Calculated properties

DFT (r2SCAN) gives CrPdAu2 (space group P4/mmm, #123) a volume of 16.2 Å³/atom. DFT (r2SCAN) predicts that Ta at the Sc position in Mg2ScZn (space group I4/mmm, #139) (1 out of 10) has a density of states within about 0.4 eV of the Fermi level of 0.446 states/eV per atom. optB86b-vdW gives Ta substituting for W in K2WO3S (space group P-1) (1 in 4) a net spin moment of the cell of 1 μB and a largest spin moment on one atom of 0.325 μB. hybrid DFT (HSE06) gives a neutral missing N atom (site 1 of 2) in Ga4N3P (space group I-42m, #121) (32 atoms per supercell, pure elements as reference) (remark: doubtful: it includes the strain energy of another functional's geometry) a formation energy of 3.13 eV. DFT (PBEsol) predicts that YZrCu2Ga2(11-20) surface (space group P-6m2, #187) (4.2 Å thick) has a surface energy of 1.74 J/m2. PET-MAD-S 1.6 (machine-learned potential) predicts that YZrGe (space group P4/nmm) has a volume of 23.4 Å³/atom. vdW-DF3-opt1 gives Ti3WCo2 (space group P4/mmm, #123) a density of states within about 0.2 eV of the Fermi level of 0.892 states/eV per atom. HISS gives Hg at the Cd position (site 1 of 2) in MgCd2Zn3O6 (space group Pm, #6) (1 out of 4) a calculated widest gap near the Fermi level of 2.290 eV and a calculated gap between filled and empty levels of 2.290 eV. hybrid DFT (HSE06) predicts that In2GaAlTe4 (space group C2, #5) has a mean electron effective mass of 0.33 m_e. PET-MAD-S 1.6 (machine-learned potential) gives Cu at the Pd position (next to 2 Ga, 8 Pd and 2 Zr) in ZrPd6Ga (space group P4/mmm, #123) (1 out of 24) a substitution energy of 0.54 eV. hybrid DFT (HSE06) gives Nb2MoNi(110) surface (space group P4/mmm, #123) (4.5 Å thick) a density of states within about 0.2 eV of the Fermi level of 0.554 states/eV per atom. PET-MAD-S 1.6 (machine-learned potential) gives AuCuIn (space group I4/mmm, #139) an elastic constant C44 of 27.77 GPa, a Poisson's ratio (Hill average) of 0.373, a longitudinal speed of sound in a polycrystal of 3.366 km/s, a transverse speed of sound in a polycrystal of 1.512 km/s and an elastic Debye temperature of 194.6 K. hybrid DFT (HSE06) predicts that Ge2C(100) surface (space group I-4m2, #119) (3.5 Å thick) has a calculated band gap of 0.00 eV. HSE06+D3 predicts that a neutral Se antisite on the S site (site 2 of 2) in WMo3S4Se4 (space group P-6m2, #187) (36 atoms per supercell) has a calculated widest gap near the Fermi level of 1.284 eV and a calculated gap between filled and empty levels of 1.284 eV. DFT (r2SCAN) predicts that a neutral Ge antisite on the Si site (site 1 of 3) in ordered Sn0.5Ge0.25Si0.25 (space group Cm, #8) (24 atoms per supercell) (remark: doubtful: the average over energy may be far from the value at the Fermi level itself, and can even change the other way) has a density of states within about 0.4 eV of the Fermi level of 0.044 states/eV per atom. DFT (r2SCAN) predicts that WIrRh3Ni3 (space group P-4m2, #115) has a lattice constant c of 7.526 Å, a density of 13.79 g/cm³, a mean distance to the nearest neighbour of 2.624 Å and a mean distance from W to its 12 nearest neighbours of 2.642 Å.